Simulation summary

1. Ti5Si3/Ga2AsP (001) interface: r2SCAN with HSE06 band edges (remark: this method failed a lab check: a barrier's change between two contacts on one III–V crystal; this method failed a lab check: a barrier's change between two nitrides or other such compounds on Si or Ge) electron barrier 0.963 eV, hole barrier 0.845 eV
2. Sr2TiO4 (001) [I4/mmm] on top of Cu2WS4 (001) [I-42m]: r2SCAN+rVV10 with HSE06 band edges valence offset (film less substrate) 1.38 eV, conduction offset (film less substrate) 2.61 eV
3. NdS (100) [Fm-3m]/Bi2O2Se (103) [I4/mmm] Schottky contact: r2SCAN+rVV10 with HSE06 band edges (remark: this method failed a lab check: a barrier's change between two metals on one substrate; 4f levels left out) electron barrier -0.829 eV, hole barrier 1.78 eV
4. P42/mmc PtS(110) on Fd-3m ZnGa2O4(111): r2SCAN+rVV10 work of separation 1.71 J/m², shortest distance across 2.06 Å, interface dipole 1.51 eV